Simulation summary

With r2SCAN with spin–orbit coupling, we obtain for Ni14MnGe in #123 a MAE/V of -0.18 MJ/m³ and a magnetocrystalline energy of -0.013 meV per magnetic atom.

With r2SCAN with spin–orbit coupling, we obtain for ZnCuRh2 in #123 a MAE/V of -0.41 MJ/m³ and a magnetocrystalline energy of -0.067 meV per magnetic atom.

Calculations on BiGdOSe2 in #129 with r2SCAN with spin–orbit coupling yield a MAE/V of 0.23 MJ/m³ and a magnetocrystalline energy of 0.17 meV per magnetic atom.

With r2SCAN with spin–orbit coupling, we obtain for Fe5Co6Ga in Immm a MAE/V of 0.17 MJ/m³, a magnetocrystalline energy of 0.013 meV per magnetic atom, a μ₀H_a of 0.20 T, a hardness parameter κ of 0.22 and a theoretical limit of the magnetic energy product (BH)_max of 301 kJ/m³.

With r2SCAN with spin–orbit coupling, we obtain for MnMg14LiO16 in #47 a MAE/V of 0.015 MJ/m³ and a magnetocrystalline energy of 0.027 meV per magnetic atom.

With r2SCAN with spin–orbit coupling, we obtain for TiZrSc2O in #123 a MAE/V of -0.068 MJ/m³ and a magnetocrystalline energy of -0.037 meV per magnetic atom.

With r2SCAN with spin–orbit coupling, we obtain for Al2CrV6 in #164 a MAE/V of 0.037 MJ/m³ and a magnetocrystalline energy of 0.0056 meV per magnetic atom.

With r2SCAN with spin–orbit coupling, we obtain for NiRhPt in Cm a MAE/V of 2.88 MJ/m³, a magnetocrystalline energy of 0.36 meV per magnetic atom and a μ₀H_a of 12 T.

Calculations on Fe3Sc2Si in #194 with r2SCAN with spin–orbit coupling yield a MAE/V of 0.47 MJ/m³ and a magnetocrystalline energy of 0.084 meV per magnetic atom.

With r2SCAN with spin–orbit coupling, we obtain for AlCu5Ni6 in #71 a MAE/V of 0.022 MJ/m³ and a magnetocrystalline energy of 0.0030 meV per magnetic atom.

With r2SCAN with spin–orbit coupling, we obtain for CaMgMnO4F in C2/c a MAE/V of 0.0028 MJ/m³ and a magnetocrystalline energy of 0.0017 meV per magnetic atom.

With r2SCAN with spin–orbit coupling, we obtain for Rh4Fe3Mg in #166 a MAE/V of 0.36 MJ/m³.

With r2SCAN with spin–orbit coupling, we obtain for InCo4Ti3 in #166 a MAE/V of -0.10 MJ/m³ and a magnetocrystalline energy of -0.018 meV per magnetic atom.

With r2SCAN with spin–orbit coupling, we obtain for V2Fe3Zn in P4/mmm a MAE/V of -0.49 MJ/m³ and a magnetocrystalline energy of -0.045 meV per magnetic atom.

Calculations on rubidium tetrafluoroferrate(III) in #123 with r2SCAN with spin–orbit coupling yield a MAE/V of 0.075 MJ/m³ and a magnetocrystalline energy of 0.045 meV per magnetic atom.

Calculations on FeZr3Sc3Te2 in #189 with r2SCAN with spin–orbit coupling yield a MAE/V of 0.018 MJ/m³ and a magnetocrystalline energy of 0.022 meV per magnetic atom.